Crystal & Symmetry & Theory & Result \\
\hline
C$_{15}$H$_{11}$ClO$_2$ & P2$_1$ & r²SCAN+rVV10 & nearest-neighbour C–H distance 1.08 Å; nearest-neighbour C–O distance 1.21 Å; smallest carbon–carbon separation d$_{min}$ 1.39 Å; nearest-neighbour C–Cl distance 1.74 Å \\
YAlSe$_3$ (yttrium aluminum selenide) & Pm & r²SCAN+rVV10 & nearest-neighbour Al–Se distance 2.32 Å; nearest-neighbour Y–Se distance 2.79 Å \\
Na3Li2SbO5 & C2/m & r²SCAN & nearest-neighbour Li–O distance 1.95 Å; nearest-neighbour Sb–O distance 1.97 Å; nearest-neighbour Na–O distance 2.18 Å \\
Y$_3$SbO$_7$ & Cmcm & r²SCAN & nearest-neighbour Sb–O distance 1.97 Å; nearest-neighbour Y–O distance 2.20 Å \\
RbAc$_2$CuS$_4$ (rubidium actinium copper sulfide) & Cmcm & r²SCAN+rVV10 & nearest-neighbour Cu–S distance 2.34 Å; nearest-neighbour Ac–S distance 2.87 Å; nearest-neighbour Rb–S distance 3.41 Å \\
Li$_2$SrHgF$_8$ (lithium strontium mercury fluoride) & P$\bar{1}$ & r²SCAN & nearest-neighbour Li–F distance 1.84 Å; nearest-neighbour Hg–F distance 1.95 Å; nearest-neighbour Sr–F distance 2.42 Å \\
Sc4RuIn & C2/c & r²SCAN & nearest-neighbour Sc–Ru distance 2.60 Å; nearest-neighbour Sc–In distance 3.01 Å \\
Cu₂CeK₂S₄ & C2/m, monoclinic & r²SCAN & nearest-neighbour Cu–S distance 2.31 Å; nearest-neighbour Ce–S distance 2.74 Å; nearest-neighbour K–S distance 3.20 Å \\
Cs$_3$WF$_7$ (cesium tungsten fluoride) & P4/mbm & r²SCAN+U & nearest-neighbour W–F distance 1.96 Å; nearest-neighbour Cs–F distance 2.96 Å \\
intermetallic Rh$_5$IrPt$_4$ & P4/mmm & r²SCAN & nearest-neighbour Rh–Ir distance 2.67 Å; smallest platinum–platinum separation d$_{min}$ 2.73 Å; smallest rhodium–rhodium separation d$_{min}$ 2.73 Å \\
intermetallic LiScNiSn & F$\bar{4}$3m & r²SCAN & nearest-neighbour Li–Sc distance 2.72 Å; nearest-neighbour Li–Sn distance 2.72 Å; nearest-neighbour Sc–Ni distance 2.72 Å \\
intermetallic HfZn$_5$ & P$\bar{6}$2m & r²SCAN & smallest zinc–zinc separation d$_{min}$ 2.52 Å; nearest-neighbour Hf–Zn distance 2.93 Å \\